Task: estimate the transition-state theory on optB88-vdW//r²SCAN+rVV10 (no better than guessing on published processes) result for the initial uptake of (1,3-cyclohexadiene)(p-cymene)ruthenium with no inhibitor on bare Mo(110) vs. a-SiO2 (4.1 OH/nm²) (10 Pa precursor partial pressure) (remark: r2SCAN+rVV10 missed its lab check on sticking probabilities; first steps on ideal surfaces, not a film's selectivity; one patch of a glass that a learned potential made; the limits are for a further step that takes 1 s or no time; the slab has a lower form; this approach missed its lab check on selectivity; uptake on Mo(110) may be too high; uptake on SiO2 may be too low).
Answer: lower limit of log10 of the uptake rate on Mo(110) over that on SiO2 (150 °C) 0.0, lower limit of log10 of the uptake rate on Mo(110) over that on SiO2 (250 °C) 0.0, lower limit of log10 of the uptake rate on Mo(110) over that on SiO2 (350 °C) 0.4, upper limit of log10 of the uptake rate on Mo(110) over that on SiO2 (150 °C) 4.1, upper limit of log10 of the uptake rate on Mo(110) over that on SiO2 (250 °C) 7.2 and upper limit of log10 of the uptake rate on Mo(110) over that on SiO2 (350 °C) 8.7